Computed values

Formula  Symmetry  Case  Functional  Remark  Result
bare Cu(111) slab  -  surface Cu atom (bonded to 2 H and 9 Cu; 0.1 Å above the adsorbate-free surface's top heavy atom) beside the adsorbed product of the step SiH2* → SiH* + H* (earlier: SiH4 dissociates at its bond to H, then the fragment gives H to the face), surface coverage 1.14 nm⁻²  r2SCAN ΔSCF on r2SCAN+rVV10 geometries  its lab check passed, but had no case like this; the product may have lower forms  Cu 2p3/2 binding energy (referenced to the Fermi level, calibrated to one measured line) 932.83 eV; Cu 2p3/2 CLS relative to the substrate component 0.02 eV; initial-state component of the Cu 2p3/2 binding energy shift with respect to the substrate line 0.05 eV; final-state term of ΔE_B(Cu 2p3/2) relative to the substrate peak -0.03 eV
reconstructed, initially unterminated m-HfO2(001) with 2 Cl substituting for each O (5.7 per nm²)  -  recoil ejection of HfCl2 from the surface, outward normal kick, whole HfCl2 moiety, anchored by 1 Hf-O and 2 Hf-Cl bonds, Hf 1.98 Å below the highest atom, 1.06 nm² cell, 0 K  RPBE on r2SCAN geometries  not checked against measurements  rigid separation energy of neutral HfCl2 from the surface (no atoms relaxed) 9.94 eV
α-aluminium oxide  R-3c  W interstitial (W_i), charge +2, spin 1, about S6 symmetry, nucleus: Al with 6 O at 1.81 to 2.00 Å, 2.89 Å from the atom with the most spin, mean of 6 alike  r2SCAN on HSE06 geometries  the isotropic part lacks core polarization  ²⁷Al isotropic hyperfine coupling constant 5.05 MHz; b(²⁷Al) = (A_∥ − A_iso)/2 0.66 MHz
an extra Rh atom in densified amorphous SiO2  -  charge 0, mean over cells  DD-PBE0 on r2SCAN geometries  not checked against measurements; the glass is a bond-switching model  effective migration barrier over 10 Å, measured from the lowest site 0.99 eV
Ti(OiPr)4 adsorbed on fluorinated rutile TiO2(110), with 5.2 terminal F and 5.2 bridging F per nm²  -  intact molecule, surface coverage 0.65 nm^-2  r2SCAN+rVV10  not checked against measurements; partly dissociated, with a bond stretched by over 18%; depends on the slab's thickness; the surface is metastable, as it has a lower form; at best metastable, as a reacted form is lower in r2SCAN+rVV10  adsorption energy (negative if bound) -1.01 eV
Si-on-Ga substitutional defect near the amorphous Al2O3/amorphous InGaZnO4 heterointerface  -  a-InGaZnO4 side, 0.3 Å from interface 2, site with 5 O nearest neighbors  HSE06  one site in one model; a metastable level; involves a charge at which the stack's own anions bond to each other; not converged with the cell's size; an unsure charge correction; this method missed its lab check; includes rebonding  mass-weighted atomic displacement on charge capture or emission, ΔQ (+3/+2) 17.5 amu^½ Å
an O vacancy with added H near the interface of amorphous ZrO2 on amorphous SiO2  -  0.3 Å into the amorphous ZrO2 from interface 1  HSE06  one site in one model  integrated spin density in charge state +1 0.00 Bohr magnetons; nearest-neighbor distance of the H atom, to Si, charge state +1 1.492 angstrom; IAO partial charge on H (charge state +1) -0.22 e
reconstructed clean C54-TiSi2(001) after adsorption of 15.3 Br per nm²  -  1.57 nm² surface cell  r2SCAN+rVV10  a lower structure may exist; a rebuilt layer, which a real surface needn't reach; from a provisional projection; r2SCAN+rVV10's magnetism here may be an artefact  initial (pre-modification) average ICOHP of the surviving Si–Si back bonds of a lifted surface Si that gains 2 Br from the added atoms -5.11 eV; average ICOHP of the intact back bonds to Si after modification, for a lifted surface Si atom bonded to 2 added Br -5.17 eV
In vacancy near the pseudomorphic In0.5Ga0.5As/InP(001) interface  -  in In0.5Ga0.5As, 2.2 Å from interface 1, bonded to 4 As atoms  HSE06  one site in one model; one charge is only metastable; the defect moves or rebonds away from this site; not converged with the cell's size; this method missed its lab check  trap energy E_T − E_V for the +1/0 transition, with respect to the In0.5Ga0.5As valence band 0.73 eV; E_C − E_t (+1/0, In0.5Ga0.5As) -0.22 eV; trap energy E_T − E_V for the +1/0 transition, with respect to the InP valence band 1.20 eV; E_C − E_t (+1/0, InP) 0.13 eV
substitutional P_Si at the coincidence-site interface of C54-structure TiSi2(001) with TiN(111) terminated by Ti  -  1.38 nm² per solute atom, 7:19 coincidence of surface unit cells, 4.2° in-plane rotation, strain in TiN of -3.1% and -3.6%, a-axis shortest and c-axis longest  RPBE  the same calculation in r2SCAN missed its lab check; an idealized interface, with no sites tried inside the TiN; the host has moments that may be an artifact; the interface was relaxed in a higher electronic state; the conductor would break within itself first  Rice-Wang ΔW_sep per solute, solute retained on the cleaved TiN surface (< 0 embrittling) -0.63 eV
edge-site Si(OH)F-Si bond of a Si10 cluster model of H-terminated Si(100), oxidized in water by a H2O2 + NH3 mixture  -  multi-step oxidation pathway, 3 extra explicit waters, 1 mol L⁻¹ pre-associated etchant  r2SCAN-D4/SMD//B3LYP-D4  this method missed its lab check  G(reactant complex) − G(separated reactants) at 25 °C -1.0 kJ mol⁻¹; relative Gibbs energy of TS1 (Si-O bond forming and H transfer, 25 °C, separated reactants taken as zero) 37.6 kJ mol⁻¹; free energy ΔG of the reaction intermediate referenced to infinitely separated reactants (adduct, 25 °C) -1.8 kJ mol⁻¹; ΔG(TS2) vs. separated reactants (Si–O formation, Si–Si and O–O scission, H transfer, 25 °C) -15.3 kJ mol⁻¹; G(product complex) − G(separated reactants) at 25 °C -511.5 kJ mol⁻¹
NH2/NH-terminated β-Si3N4(0001) (6.0 and 6.0 nm⁻², respectively)  -  recoil ejection of N from the surface, kick along the outward normal to the N atom, which has 3 N-Si bonds to the surface and lies 2.10 Å below the highest atom, 1.50 nm² cell at 0 K, one trajectory after a recoil of 13.11 eV, the departing fragment being the kicked atoms with any ligands that hung on them, less any that have broken away  r2SCAN molecular dynamics  -  E_⊥ of the departing fragment at 136.35 fs 0.07 eV; E_⊥ of the departing fragment at 167.79 fs 0.19 eV; E_⊥ of the departing fragment at 197.65 fs 0.21 eV